Computed values

KGdCr$_2$O$_6$ (P4/mmm) | DFT (PBE) | density of states within about 0.2 eV of the Fermi level 0.428 states/eV per atom | spin polarisation near the Fermi level 99.98 % | largest spin moment on one atom 6.791 μB